DFT results

## P4ON6 (space group Pnnm)
DFT-r2SCAN results
axial strain ε_a (%) at a volume strain of 1%: 0.61
percentage b-axis strain at 1% volumetric strain: 0.26
percent c-axis strain at 1% volumetric strain: 0.13

## CdHgAsBr (space group Pmma)
r2SCAN+rVV10 results
axial strain ε_a (%) at a volume strain of 1%: 0.10
percentage b-axis strain at 1% volumetric strain: 0.07
percent c-axis strain at 1% volumetric strain: 0.82

## barium aluminum silicate (space group P-3)
DFT-r2SCAN results
axial strain ε_a (%) at a volume strain of 1%: 0.24
percent c-axis strain at 1% volumetric strain: 0.52

## chromium diboride (space group P6₃/mmc)
DFT-r2SCAN results
axial strain ε_a (%) at a volume strain of 1%: 0.34
percent c-axis strain at 1% volumetric strain: 0.32

## La3CuGeS7 (space group P63)
DFT-r2SCAN results
axial strain ε_a (%) at a volume strain of 1%: 0.31
percent c-axis strain at 1% volumetric strain: 0.39

## AlCoAg₂F₇ (space group P-1)
r2SCAN+U results
axial strain ε_a (%) at a volume strain of 1%: 0.31
percentage b-axis strain at 1% volumetric strain: 0.39
percent c-axis strain at 1% volumetric strain: 0.25

## NaY(CO3)F2 (space group Pnma)
DFT-r2SCAN results
axial strain ε_a (%) at a volume strain of 1%: 0.19
percentage b-axis strain at 1% volumetric strain: 0.43
percent c-axis strain at 1% volumetric strain: 0.39

## palladium(II) metaarsenate (space group P-31m)
DFT-r2SCAN results
axial strain ε_a (%) at a volume strain of 1%: 0.18
percent c-axis strain at 1% volumetric strain: 0.63

## Be₂KB₃O₇ (space group C2/c)
DFT-r2SCAN results
axial strain ε_a (%) at a volume strain of 1%: 0.18
percentage b-axis strain at 1% volumetric strain: 0.00
percent c-axis strain at 1% volumetric strain: 0.85

## Mo₃W (space group P2/m)
DFT-r2SCAN results
axial strain ε_a (%) at a volume strain of 1%: 0.34
percentage b-axis strain at 1% volumetric strain: 0.33
percent c-axis strain at 1% volumetric strain: 0.33

## BeCdSn2P4 (space group I-4)
DFT-r2SCAN results
axial strain ε_a (%) at a volume strain of 1%: 0.35
percent c-axis strain at 1% volumetric strain: 0.30

## SnAg₂BaSe₂S₂ (space group C2)
r2SCAN+rVV10 results
axial strain ε_a (%) at a volume strain of 1%: 0.32
percentage b-axis strain at 1% volumetric strain: 0.46
percent c-axis strain at 1% volumetric strain: 0.04

## Hf2TlC (space group P63/mmc)
DFT-r2SCAN results
axial strain ε_a (%) at a volume strain of 1%: 0.31
percent c-axis strain at 1% volumetric strain: 0.38

## V2SiO5 (space group Fddd)
r2SCAN+U results
axial strain ε_a (%) at a volume strain of 1%: 0.20
percentage b-axis strain at 1% volumetric strain: 0.27
percent c-axis strain at 1% volumetric strain: 0.53

## Pd₃Si (space group Pnma)
DFT-r2SCAN results
axial strain ε_a (%) at a volume strain of 1%: 0.49
percentage b-axis strain at 1% volumetric strain: 0.24
percent c-axis strain at 1% volumetric strain: 0.27

## LaOS (space group Cmce)
DFT-r2SCAN results
axial strain ε_a (%) at a volume strain of 1%: 0.42
percentage b-axis strain at 1% volumetric strain: 0.29
percent c-axis strain at 1% volumetric strain: 0.29